Computed values

r2SCAN meta-GGA run on ZrIn in P4/mmm finished: density = 7.80 g/cm3, formation energy with respect to competing phases = -34 meV atom⁻¹, E_coh = 4.48 eV/atom, N(EF) = 0.58 per eV per atom
r²SCAN+U run on KLi3U4O12 in Im-3 finished: density = 7.46 g/cm3
r²SCAN+D4 run on HfTi4Te10 in P-3m1 finished: density = 6.42 g/cm3, formation energy with respect to competing phases = 7 meV atom⁻¹, N(EF) = 0.37 per eV per atom
r²SCAN+D4 run on GaH2(BH4) in P2_1, no. 4 finished: density = 1.82 g/cm3, formation energy with respect to competing phases = 70 meV atom⁻¹
r2SCAN meta-GGA run on GdPd2S in Cmcm, no. 63 finished: density = 8.83 g/cm3, formation energy with respect to competing phases = 119 meV atom⁻¹, E_coh = 4.94 eV/atom, N(EF) = 0.26 per eV per atom
DFT (PBE) run on KNbAs2 in I-42d, no. 122 finished: density = 3.33 g/cm3, E_coh = 3.66 eV/atom
r2SCAN meta-GGA run on BaMn3S4 in P2, no. 3 finished: density = 3.54 g/cm3, formation energy with respect to competing phases = 54 meV atom⁻¹, E_coh = 4.35 eV/atom
r²SCAN+U run on MnV2O5 in P-1, no. 2 finished: density = 4.69 g/cm3, formation energy with respect to competing phases = 25 meV atom⁻¹
r²SCAN+rVV10 run on GeH4 in I2_13, no. 199 finished: density = 2.74 g/cm3, formation energy with respect to competing phases = 145 meV atom⁻¹, E_coh = 2.54 eV/atom
r²SCAN+U run on CuNiO2 in C2/m finished: density = 6.77 g/cm3
DFT (PBE) run on Y2O2Se in P-3m1, no. 164 finished: density = 5.48 g/cm3, formation energy with respect to competing phases = -74 meV atom⁻¹, E_coh = 6.56 eV/atom
r2SCAN meta-GGA run on GdAg4Ge2 in Cmmm, no. 65 finished: density = 9.10 g/cm3, formation energy with respect to competing phases = 36 meV atom⁻¹, E_coh = 3.58 eV/atom, N(EF) = 0.31 per eV per atom